| crystal | symmetry | system | functional | remark | result |
|---|---|---|---|---|---|
| c-boron nitride | - | Be_{B}–Be_{B} pair, global-minimum configuration found for each charge state | DD-r2SCAN | the pair may not be bound; not checked against measurements | lowest principal value of the elastic dipole tensor for q = -2, EF = E_VBM (positive = expansive) 13.7 eV; middle of the three eigenvalues of the elastic dipole P, charge state q = -2, Fermi level pinned at the VBM, P > 0 for expansion 15.1 eV; elastic dipole tensor, max. principal value (q = -2, EF at VBM, > 0 for expansion) 16.1 eV |
| monoclinic gallia | - | Nb_{Ga} center, net charge +1, electron spin 1/2, host Ga site with 6 bonds to O averaging 2.00 Å, symmetry close to Cs | PBEsol on HSE06 geometries | - | spin population summed over all Ga atoms 0.08 electrons; spin population summed over all Nb atoms 0.70 electrons; spin population summed over all O atoms 0.22 electrons |
| CO2* → CO* + O* on Ir(211) precovered with 9.1 O/nm² | - | surface cell area 1.09 nm² | optB88-vdW//rev-vdW-DF2 | the same calculation in rev-vdW-DF2 missed its lab check on clean surfaces' barriers; the layer has a lower arrangement that the search missed; the layer rearranges into a higher form than its reference, and a lower one may exist; the search may have missed a lower arrangement of the layer | activation barrier relative to the adsorbed reactant 1.30 eV; apparent activation energy relative to the gas-phase reactant 1.00 eV |
| 4H-SiC | P63mc | S on C's site next to vanadium (V, which isn't a vacancy) on Si's site, 4H polytype, charge +2, spin 1/2, on the quasi-cubic site of C and the quasi-cubic site of Si, about Cs symmetry, nucleus: Si with 4 C at 1.86 to 1.90 Å, 3.23 Å from the atom with the most spin, mean of 2 alike | hybrid DFT (HSE06) | the isotropic part lacks core polarization | eigenvalue of A(²⁹Si) closest to zero -5.28 MHz; middle principal silicon-29 HFC value by magnitude -5.82 MHz; ²⁹Si principal hyperfine coupling constant of largest magnitude -7.71 MHz |
| the reactant complex of the gas-phase abstraction Nb(CH3)3Cl2 + CH3 → Nb(CH3)3Cl + CH3Cl | - | doublet | PW6B95-D3(BJ)//ωB97X-D3(BJ) | not checked against measurements | enthalpy relative to the separated reactants at 298 K -2.3 kJ mol⁻¹ |
| amorphous In-Ga-Zn-O (In:Ga:Zn = 3:2:1) | - | O atom (bonded to 2 Ga and 1 Zn; to 1 In, 2 Ga and 1 Zn without the defect; 3.15 Å from the defect) at an O vacancy holding one H (charge -1; as H on metal; the missing O was bonded to 2 In and 2 Ga; nearest metals Ga at 1.6 Å, In at 2.1 Å, Ga at 2.2 Å, In at 2.8 Å and Zn at 3.4 Å) | LAK on r2SCAN geometries | such values missed their lab check; a learned potential made the glass; it may ionize in a larger cell; metals trap two of the electrons, and in HSE06 such forms are almost never as stable as charge +1; the sign means little, as η is near 1 | NQCC C_Q for ¹⁷O 3.47 MHz |
| a-Al2O3/a-InGaZnO4 stack | - | Ga atom (bonded to 3 O at 1.79 to 1.83 Å and 1 F at 1.93 Å; bonded to the added F; 0.6 Å into the amorphous InGaZnO4 from the interface) at an O vacancy with added 2 F (charge 0; 2.4 Å into the amorphous Al2O3 from the interface) in a stack | r2SCAN ΔSCF on HSE06 geometries | atoms' shifts narrowly missed their lab check; one small model of the interface | Ga 2p core-level shift (CLS) referenced to the same atom in the defect-free cell 0.46 eV |
| 4H-SiC (P63mc) with S on 1.56% of the Si sites (7.6×10²⁰ cm⁻³) | - | periodic array of neutral dopants, site beside 4 C (hexagonal), at the undoped r2SCAN lattice, site symmetry m, no spin-orbit coupling | DFT (r2SCAN) | not checked against measurements; another form is close in energy, and other methods may prefer it | calculated mean height above the valence band edge of the impurity band in the forbidden gap 1.15 eV; calculated minimum energy E_min of the impurity-derived gap states (vs. VBM) 1.03 eV; calculated upper limit of the impurity-induced band of gap states above the valence band maximum (VBM) 1.23 eV; fractional occupancy f of the in-gap impurity band 100 %; S contribution to the impurity band in the band gap 23 %; proportion of the impurity-induced gap states on the sulfur atom's nearest neighbours 39 % |
| (101)-oriented alpha-cristobalite SiO2 with 4.9 Q3 Si-OH surface sites per nm² | - | band of the torsion of OH bonded to Zr (one mode per cell) at the reacting site before the step Zr-O-H* + Hf(NMe2)4 → Zr-O-Hf(NMe2)3* + HNMe2 (earlier: ZrCl4 binds at O-H and loses Cl as HCl, then H2O replaces the grafted group's Cl with OH, releasing HCl (three times)), cell area 1.6 nm² | DFT-PBEsol | such values missed their lab check in r2SCAN+rVV10; less sure, as it couples to atoms that were held | ω_harm 412 cm⁻¹ |
| β-Si3N4(0001) surface with 6.0 NH2 groups and 6.0 NH groups per nm² | - | etch step (*N)2(*NH)Ti(NH2) + HF(g) → (*N)2(*NH)TiF + NH3(g) (HF replacing NH2; Ti in place of the reacting Si atom), 1.50 nm² surface cell | HSE06-D3(BJ)//r2SCAN+rVV10 | r2SCAN+rVV10 missed its lab check on barriers; a higher saddle may lie on the way; the saddle covers only a later part of the step | forward barrier from the starting geometry of the path 0.02 eV; energy of the transition state with respect to the infinitely separated reactants -1.21 eV; overall activation barrier including desorption (largest uphill energy difference from any state to a later one) 0.25 eV |
| wurtzite-type GaN with strontium substituted on 12.5% and germanium on 12.5% of the cation sites | - | no applied stress, one SQS realization with cell contents Ga36Sr6Ge6N48 | HSE06 on r2SCAN+rVV10 geometries | this method missed its lab check | calculated E_gap (counting any defect levels) 1.78 eV |
| the reaction CHNH* → HCN* + H* on Al-terminated NiAl(100) | - | - | r2SCAN+rVV10//rev-vdW-DF2 | not checked against measurements | energy change of the surface reaction, each species adsorbed on its own 0.48 eV |
| amorphous In-Ga-Zn oxide (In:Ga:Zn = 5:1:3) | - | Zn atom (bonded to 4 O at 1.96 to 2.00 Å), defect-free, quenched sample 6 | HSE06 on r2SCAN geometries | such values missed their lab check; a learned potential made the glass | ⁶⁷Zn NMR quadrupolar coupling parameter C_Q 31.3 MHz |
| monoclinic hafnium dioxide | - | Al_{Hf}–Al_{Hf} pair, spin-polarized, total moment 1 μB at charge state -1 and 0 μB at charge state -2, not the lowest-energy structure but a metastable one at charge state -1 | hybrid DFT (HSE06) | one charge is never the lowest (negative U); such values missed their lab check | effective phonon energy ħΩ in charge state -1, along the -1/-2 configuration coordinate 32 meV; ΔE_rel at q = -2, initial geometry q = -1 1.59 eV; electron–phonon coupling strength (Huang–Rhys factor) in charge state -2, from the geometry of charge state -1 39; effective phonon energy ħΩ in charge state -2, along the -1/-2 configuration coordinate 36 meV; emission bandwidth at 0 K for electron capture by a center of charge -1 0.67 eV |
| bixbyite lanthanum(III) oxide | - | Ti_{i} center | DFT (r2SCAN) | the spin is unsure; a lower state may be missing | number of unpaired electrons in the +4 charge state 0.0; number of unpaired electrons in the +3 charge state 1; number of unpaired electrons in the +2 charge state 2; number of unpaired electrons in the +1 charge state 3; number of unpaired electrons in the 0 charge state 2; m_loc(Ti), q = +3, PAW-sphere projection 0.71 μ_B |
| hydroxylated anatase TiO2(001) surface with a terminal OH density of 4.7 nm⁻² | - | reaction O-H* + Sn(NMe2)4 → O-Sn(NMe2)3* + HNMe2 (first ligand exchange), 1.28 nm² surface cell | rev-vdW-DF2//r2SCAN+rVV10 | r2SCAN+rVV10 missed its lab check on barriers; a barrierless path may exist; a higher saddle may lie on the way; other bonds change too; the saddle covers only a later part of the step | overall barrier height, largest energy difference between any state and a later, higher one, counting desorption 0.34 eV |
| hexagonal molybdenum monocarbide (MoC) | P-6m2 | Au dissolved, Δμi ≤ 0 and vacancy E_f ≥ 0 as the only bounds on the rich limits, no limits from other compounds | PBEsol on r2SCAN geometries | not checked against measurements | Q_int (equilibrium, Mo-rich, from the most stable site) 8.83 eV; Q_int (equilibrium, C-rich, from the most stable site) 9.28 eV |
| amorphous In-Ga-Zn-O (In:Ga:Zn = 2:3:1) | - | O atom (bonded to 3 In and 1 Ga at 1.89 to 2.23 Å), defect-free quenched configuration #3 | DFT (r2SCAN) | such values missed their lab check; a learned potential made the glass | NQCC C_Q for ¹⁷O -2.54 MHz; quadrupolar asymmetry 0.37 |
| As2Se3 with an amorphous structure | - | one CH4 molecule, at rest in the deepest energy well of a single cell, centered 2.72 Å from the closest atom of the undisturbed matrix, with a closest contact of 3.02 Å between H and Se | r2SCAN+rVV10 | a learned potential made the glass | ω_harm of the guest (7th highest mode, fixed host) 1300 cm⁻¹; ω_harm of the guest (8th highest mode, fixed host) 1300 cm⁻¹; ω_harm of the guest (9th highest mode, fixed host) 1300 cm⁻¹; ω_harm of the guest (10th highest mode, fixed host) 220 cm⁻¹; ω_harm of the guest (11th highest mode, fixed host) 140 cm⁻¹; ω_harm of the guest (12th highest mode, fixed host) 140 cm⁻¹ |
| the reaction HCOOH* → CHOH* + O* on Mo(110) precovered with 4.5 N(CH3)2 per nm² | - | 1.12 nm² cell | RPBE//rev-vdW-DF2 | the layer rearranges into a higher form than its reference, and a lower one may exist | Ea,rev (from separately adsorbed products) 1.63 eV; difference in gas-referenced transition-state energy between the covered and clean surfaces (covered − clean) 0.96 eV |
| interstitial H near the SiO2/Al0.25Ga0.75N interfaces on both polar faces | - | 2.4 Å into the amorphous SiO2 from interface 1, the metal face, (0001), of Al0.25Ga0.75N against SiO2, bonded to 1 O at charge +1, bonded to 1 Al + 1 Si at charge -1 | hybrid DFT (HSE06) | one site in one model; shallow levels aren't counted; its depth differs with its charge | thermodynamically stable charge state for EF at the Al0.25Ga0.75N valence band maximum 1 e; favored charge state under n-type-limit conditions, EF = EC of Al0.25Ga0.75N -1 e |
| an extra Ni atom in amorphous Ga2O3 | - | charge +2, Fermi level at mid-gap, mean over cells' lowest sites | PBEsol on r2SCAN geometries | not checked against measurements; a learned potential made the glass | formation energy in the Ni-rich limit (bulk Ni reference) -0.38 eV; dissolution energy with respect to a free Ni atom -5.84 eV |
| monoclinic zirconium oxide | P2_1/c | Al_{Zr}–Ga_{Zr} pair, charge -1, spin 1/2, about C1 symmetry, nucleus: O with 1 Al at 1.94 Å and 1 Zr at 2.23 Å, with the most spin | hybrid DFT (HSE06) | this charge is never the stable one | isotropic hyperfine interaction with the oxygen-17 nucleus -47.0 MHz; uniaxial hyperfine constant b of the oxygen-17 nucleus (A∥ = a + 2b) -123 MHz; e²qQ/h for ¹⁷O -13.9 MHz; η_EFG 0.45; N↑ − N↓ in the atom's Voronoi cell 0.812 electrons; s-projected spin magnetization within the atom's PAW sphere 0.012 electrons |
| alpha-Al2O3 | R-3c | interstitial Mo, net spin 1 μB at charge -1 and 0 μB at charge -2 | hybrid DFT (HSE06) | one charge is never the lowest (negative U); such energies were too low in their lab check | Eem for electron capture at q = -1 (vertical, if radiative) 0.34 eV; optical ionization energy (vertical) for electron detrapping from charge -2 2.49 eV; photon energy of vertical emission on hole capture at charge -2, if radiative 5.63 eV; E_opt (vertical), hole photoionization to the valence band from charge -1 7.78 eV |